Calculated properties

BeSiF6 [Fm-3m, #225] / r2SCAN0 / formation energy: -3.42 eV per atom
Zr4TcB2As [Amm2, #38] / DFT (r2SCAN) / formation energy: -0.73 eV per atom
BiPO4 [I4_1/amd, #141] / DFT (r2SCAN) / density: 6.43 g/cm³ / energy above competing phases: 33 meV/atom / cohesive energy: 4.90 eV/atom; vs expt.: BiPO4 (P21/m): density = 6.323 g/cm³
Rb2TcNCl5 [Pnma] / r2SCAN+rVV10 / magnetic moment: 0.00 μB per atom
W3Si4N9 [P-6m2, #187] / DFT (PBE) / volume: 11.3 Å³ per atom
Zr2FeP2 [P6_3/mmc, #194] / DFT (r2SCAN) / density: 6.15 g/cm³ / energy above competing phases: 104 meV/atom / cohesive energy: 5.71 eV/atom / states at Fermi level: 0.33 per eV per atom
LaYAl2O6 [R32, #155] / hybrid DFT (HSE06) / magnetic moment: 0.00 μB per atom
CaAl2Si2O8 [P-3c1] / DFT (r2SCAN) / computed least direct gap: 5.51 eV
LaRh2Sn2 [P4/nmm, #129] / DFT (r2SCAN) / formation energy: -0.81 eV per atom
CaNb2O6 [Pbcn, #60] / DD-r2SCANH with spin-orbit coupling / excess of the least direct gap over the band gap by DD-r2SCANH: 0.07 eV
LaIrC [P213] / DFT (PBE) / density: 11.17 g/cm³ / energy above competing phases: 221 meV/atom / cohesive energy: 6.71 eV/atom / states at Fermi level: 0.50 per eV per atom
NiPdAs [P-62m, #189] / DFT (r2SCAN) / density: 9.64 g/cm³ / cohesive energy: 4.18 eV/atom / states at Fermi level: 0.63 per eV per atom; vs expt.: NiPdAs (majakite): density = 10.42 g/cm³ (X-ray density)